Formula & Symmetry & System & Functional & Remark & Result \\
\hline
amorphous TiSi2O6 & - & one NO molecule, at one cell's lowest site, centred 2.92 Å from the nearest atom of the undisturbed glass, closest contact N to O 2.69 Å & r2SCAN+rVV10 & not checked against measurements; a learned potential made the glass; the search can miss sites where the gas takes an electron or reacts & solution energy (from the free gas, negative if bound) -0.39 eV; zero-point correction to the solution energy 0.03 eV \\
α-quartz SiO2 & P3221 & Ge on Si's site next to interstitial H, in its lowest form at each charge & HSE & not checked against measurements & change in formation energy at a hydrostatic volume change of -1.5% (charge +1, Fermi level at the valence band top) 1 meV; change in formation energy at a hydrostatic volume change of +1.5% (charge +1, Fermi level at the valence band top) 4 meV; change in formation energy at -2% biaxial strain in the (001) plane (charge +1, Fermi level at the valence band top) -6 meV; change in formation energy at +2% biaxial strain in the (001) plane (charge +1, Fermi level at the valence band top) 24 meV; change in formation energy at -1% strain under uniaxial stress along [100] in the most favourable orientation (charge +1, Fermi level at the valence band top) -10 meV; change in formation energy at +1% strain under uniaxial stress along [100] in the most favourable orientation (charge +1, Fermi level at the valence band top) -1 meV \\
GeO$_{2}$ glass & - & one Ar atom & PBE0-D3(BJ) on r2SCAN+rVV10 geometries & not checked against measurements; a learned potential made the glass & solution energy at the lowest site (from the free gas, negative if bound, median over 5 cells) -0.21 eV \\
InAl3As4 & P-43m & K on Al's site, an ordered alloy & r²SCAN & - & unpaired electrons (charge -1) 1; unpaired electrons (charge -2) 0.0 \\
monoclinic zirconium(IV) oxide & P2$_{1}$/c, #14 & $\mathrm{C_{O}}$-$\mathrm{Si_{Zr}}$ associate, ground-state configuration in each charge state & DD-r2SCAN & the supercell may bias an open shell's anisotropy; not checked against measurements & slope of the formation energy with tensile biaxial strain in the (001) plane (charge +3, Fermi level at the valence band top) -27 meV/%; slope of the formation energy with tensile strain under uniaxial stress along [100] (charge +3, Fermi level at the valence band top) -6 meV/% \\
In-Ga-O in the amorphous phase (In:Ga at. ratio 1:5) & - & O atom (of a hydroxyl; neighbours Ga at 1.89 Å (which has 4 O), Ga at 1.91 Å (5 O); H at 0.972 Å; 0.97 Å from the defect) at interstitial H (charge -1; as a hydroxyl; nearest metals Ga at 2.5 Å, Ga at 2.6 Å, Ga at 2.8 Å, Ga at 3.0 Å and Ga at 3.2 Å) & HSE06 ΔSCF on r2SCAN geometries & a learned potential made the glass; metals trap two of the electrons, and in HSE06 such forms are almost never as stable as charge +1; includes a lasting rearrangement of the glass; without the cell's charged background, about 0.2 eV higher per unit of positive charge & core-level O 1s binding-energy shift (relative to its element's mean in the defect-free film) 1.97 eV \\
a-In–Ga–Zn–O with cation ratio In:Ga:Zn = 1:1:2 & - & Zn atom (with a share of the trapped electrons; neighbours O at 1.96, 1.96 and 2.19 Å; nearest metal Ga at 2.51 Å; 1.58 Å from the defect) at an O vacancy holding one H (charge -1; as H on metal; the missing O was bonded to 1 Ga and 2 Zn; nearest metals Zn at 1.6 Å, Ga at 1.7 Å, Zn at 2.1 Å, Zn at 3.2 Å and Ga at 3.3 Å) & r2SCAN ΔSCF & not checked against measurements; a learned potential made the glass; it may ionize in a larger cell; metals trap two of the electrons, and in HSE06 such forms are almost never as stable as charge +1; without the cell's charged background, about 0.2 eV higher per unit of positive charge & core-level Zn 2p binding-energy shift (relative to its element's mean in the defect-free film) -0.43 eV \\
HfZrO4 & Pc & interstitial O, net spin 0 μB at charge 0 and 1 μB at charge -1 & DD-r2SCAN & one charge is never the lowest (negative U) & mass-weighted displacement ΔQ between the charge states (0/-1) 3.61 amu^½ Å; largest displacement of an atom between the charge states (0/-1) 0.41 Å \\